Simulation summary

## elementary step Si<sub>2</sub>H<sub>6</sub>* → SiH<sub>3</sub>SiH<sub>2</sub>* + H* on the Ni/Si-terminated NiSi(111) surface precovered by 1.9 Me-amd nm⁻², 1.54 nm² cell, Me-amd: N,N'-dimethylacetamidinate
rev-vdW-DF2 results
remark: the layer rearranges into a higher form than its reference, and a lower one may exist; the search may have missed a lower arrangement of the layer; getting through the layer probably has a higher barrier
d(Si–H) at the transition state for the bond being cleaved: 1.94 Å
magnitude of the imaginary frequency at the transition state in the rigid-slab approximation: 411 cm-1
q<sub>ads</sub>(TS), net Bader charge: -0.14 e
ZPE correction to the forward barrier: -0.07 eV

## Si<sub>3</sub>H<sub>8</sub>* dissociation to SiH<sub>3</sub>SiH<sub>2</sub>SiH<sub>2</sub>* + H* on the (110) face of Si-terminated Mo<sub>3</sub>Si carrying 3.7 PF<sub>3</sub> per nm², slab cell with a surface area of 1.35 nm²
rev-vdW-DF2 results
remark: the layer rearranges into a higher form than its reference, and a lower one may exist
d(Si–H) at the transition state for the bond being cleaved: 2.25 Å
magnitude of the imaginary frequency at the transition state in the rigid-slab approximation: 508 cm-1
q<sub>ads</sub>(TS), net Bader charge: -0.33 e
ZPE correction to the forward barrier: -0.06 eV

## Si<sub>2</sub>H<sub>6</sub>* → SiH<sub>3</sub>SiH<sub>2</sub>* + H* on Ru(10-15) precovered with 5.9 Si/nm², slab cell with a surface area of 1.35 nm²
rev-vdW-DF2 results
d(Si–H) at the transition state for the bond being cleaved: 2.03 Å
magnitude of the imaginary frequency at the transition state in the rigid-slab approximation: 366 cm-1
q<sub>ads</sub>(TS), net Bader charge: 0.35 e
ZPE correction to the forward barrier: -0.04 eV

## the reaction SiH2Cl2* → SiHCl2* + H* on Si-terminated MnP-type RhSi(011) (axes b < a < c) precovered with 8.8 Cl per nm², 1.58 nm² cell
rev-vdW-DF2 results
d(Si–H) at the transition state for the bond being cleaved: 1.63 Å
magnitude of the imaginary frequency at the transition state in the rigid-slab approximation: 100 cm-1
q<sub>ads</sub>(TS), net Bader charge: 0.06 e
ZPE correction to the forward barrier: -0.03 eV

## the reaction Si3H8* → SiH3SiHSiH3* + H* on Si-terminated PtSi(011) (axes b < a < c) precovered with 4.4 PF3 per nm², 1.58 nm² cell
rev-vdW-DF2 results
remark: the layer has a lower arrangement that the search missed; the search may have missed a lower arrangement of the layer
d(Si–H) at the transition state for the bond being cleaved: 1.68 Å
magnitude of the imaginary frequency at the transition state in the rigid-slab approximation: 199 cm-1
q<sub>ads</sub>(TS), net Bader charge: -0.01 e
ZPE correction to the forward barrier: -0.05 eV

## surface step Si<sub>3</sub>H<sub>8</sub>* + Cl* → SiH<sub>3</sub>SiH<sub>2</sub>SiH<sub>2</sub>* + HCl* on the Si-terminated NbSi<sub>2</sub>(10-12) surface carrying 9.1 preadsorbed Cl per nm², slab cell with a surface area of 1.53 nm²
rev-vdW-DF2 results
remark: the layer has a lower arrangement that the search missed; the barrier may be too high, as the path starts above the reactants' lowest state; the surface itself rearranges; the search may have missed a lower arrangement of the layer; may include a further rebuilding of the surface
d(Si–H) at the transition state for the bond being cleaved: 1.90 Å
H···Cl distance in the TS geometry (bond making): 1.55 Å
magnitude of the imaginary frequency at the transition state in the rigid-slab approximation: 654 cm-1
q<sub>ads</sub>(TS), net Bader charge: -0.17 e
ZPE correction to the forward barrier: -0.09 eV

## Si<sub>2</sub>H<sub>6</sub>* dissociation to SiH<sub>3</sub>SiH<sub>2</sub>* + H* on the (111) face of Si-terminated CoSi<sub>2</sub> carrying 1.3 ⁱPr-amd per nm², 1.49 nm² cell, iPr-amd: N,N'-diisopropylacetamidinate
rev-vdW-DF2 results
d(Si–H) at the transition state for the bond being cleaved: 1.55 Å
magnitude of the imaginary frequency at the transition state in the rigid-slab approximation: 142 cm-1
q<sub>ads</sub>(TS), net Bader charge: -0.08 e
ZPE correction to the forward barrier: -0.05 eV

## surface reaction Si<sub>2</sub>H<sub>6</sub>* → SiH<sub>3</sub>SiH<sub>2</sub>* + H* over Ir(211) in the presence of 1.6 adsorbed acac groups per nm², 1.82 nm² cell, acac: acetylacetonate
rev-vdW-DF2 results
remark: the layer has a lower arrangement that the search missed; the search may have missed a lower arrangement of the layer; the saddle is mainly another motion than the bond's breaking; a reactant or product has no intact minimum
d(Si–H) at the transition state for the bond being cleaved: 1.52 Å
magnitude of the imaginary frequency at the transition state in the rigid-slab approximation: 17 cm-1
q<sub>ads</sub>(TS), net Bader charge: 0.03 e
ZPE correction to the forward barrier: -0.02 eV

## SiH(CH<sub>3</sub>)<sub>3</sub>* dissociation to Si(CH<sub>3</sub>)<sub>3</sub>* + H* on N(CH<sub>3</sub>)<sub>2</sub>/Mo(110) with 4.5 N(CH<sub>3</sub>)<sub>2</sub> species/nm², slab cell with a surface area of 1.12 nm²
rev-vdW-DF2 results
remark: the layer rearranges into a higher form than its reference, and a lower one may exist
d(Si–H) at the transition state for the bond being cleaved: 1.87 Å
magnitude of the imaginary frequency at the transition state in the rigid-slab approximation: 439 cm-1
q<sub>ads</sub>(TS), net Bader charge: -0.34 e
ZPE correction to the forward barrier: -0.03 eV

## *SiHI → *SiI + *H on the Si/Ti-terminated Ti<sub>5</sub>Si<sub>3</sub>(0001) facet
rev-vdW-DF2 results
remark: the program warned about an electronic state
d(Si–H) at the transition state for the bond being cleaved: 2.91 Å
magnitude of the imaginary frequency at the transition state in the rigid-slab approximation: 369 cm-1
q<sub>ads</sub>(TS), net Bader charge: -1.44 e
ZPE correction to the forward barrier: -0.05 eV

## cleavage of one H atom from adsorbed SiHN(CH<sub>3</sub>)<sub>2</sub> to form SiN(CH<sub>3</sub>)<sub>2</sub>* and H* on the Sc/Si termination of ScSi(010) (axes chosen so that c < a < b)
rev-vdW-DF2 results
d(Si–H) at the transition state for the bond being cleaved: 2.38 Å
magnitude of the imaginary frequency at the transition state in the rigid-slab approximation: 88 cm-1
q<sub>ads</sub>(TS), net Bader charge: -1.20 e
ZPE correction to the forward barrier: -0.09 eV

## bond scission Si<sub>3</sub>H<sub>8</sub>* → SiH<sub>3</sub>SiH<sub>2</sub>SiH<sub>2</sub>* + H* on Ru/Si-terminated CsCl-structure RuSi(110) bearing 2.1 coadsorbed trimethylenemethane per nm², 0.97 nm² cell, tmm: trimethylenemethane
rev-vdW-DF2 results
d(Si–H) at the transition state for the bond being cleaved: 2.12 Å
magnitude of the imaginary frequency at the transition state in the rigid-slab approximation: 182 cm-1
q<sub>ads</sub>(TS), net Bader charge: 0.15 e
ZPE correction to the forward barrier: -0.04 eV

## the reaction SiH3CH3* → SiH2CH3* + H* on Si-terminated tetragonal WSi2(112) precovered with 16.9 F per nm², 1.24 nm² cell
rev-vdW-DF2 results
remark: the layer has a lower arrangement that the search missed; the surface itself rearranges; counts from the reactant's rearranged layer; the top may be too high, as its layer is in a higher form than the reactant's; may include a further rebuilding of the surface
d(Si–H) at the transition state for the bond being cleaved: 1.91 Å
magnitude of the imaginary frequency at the transition state in the rigid-slab approximation: 637 cm-1
q<sub>ads</sub>(TS), net Bader charge: -0.06 e
ZPE correction to the forward barrier: -0.03 eV

## the reaction SiH3N(CH3)2* → SiH2N(CH3)2* + H* on Si-terminated NiSi2(111) precovered with 7.8 CO per nm², 1.15 nm² cell
rev-vdW-DF2 results
remark: the layer has a lower arrangement that the search missed; the layer is metastable
d(Si–H) at the transition state for the bond being cleaved: 1.90 Å
magnitude of the imaginary frequency at the transition state in the rigid-slab approximation: 587 cm-1
q<sub>ads</sub>(TS), net Bader charge: -0.06 e
ZPE correction to the forward barrier: -0.03 eV